| Formula | Method | Remark | Result |
|---|---|---|---|
| β-AlxIn1−xGaO3 (x = 0.5)–β-(InxGa1−x)2O3 (x = 0.25) heterointerface grown on β-Al0.25In0.5Ga1.25O3(010) | a dielectric-dependent hybrid + SOC | this method failed a lab check: barrier for holes | VBO (β-Al0.5In0.5GaO3 relative to β-In0.5Ga1.5O3) 0.125 eV |
| NaxAg1−xNbO3 (x = 0.5)–KNbO3 heterointerface grown on SrTiO3(001) | a dielectric-dependent hybrid + SOC | - | VBO (Na0.5Ag0.5NbO3 relative to KNbO3) 0.725 eV; calculated band gap Eg of Na0.5Ag0.5NbO3 2.49 eV; calculated band gap Eg of KNbO3 2.98 eV |
| β-Al0.25In0.5Ga1.25O3–β-Al0.25In0.25Ga1.5O3 heterointerface grown on β-Al0.25In0.5Ga1.25O3(010) | a dielectric-dependent hybrid + SOC | this method failed a lab check: barrier for holes | VBO (β-Al0.25In0.5Ga1.25O3 relative to β-Al0.25In0.25Ga1.5O3) 0.0766 eV |
| LaInO3–SrHfO3 heterointerface grown on BaSn0.5Ti0.5O3(001) | a dielectric-dependent hybrid + SOC | - | VBO (LaInO3 relative to SrHfO3) 0.660 eV; calculated band gap Eg of LaInO3 4.87 eV; calculated band gap Eg of SrHfO3 6.41 eV |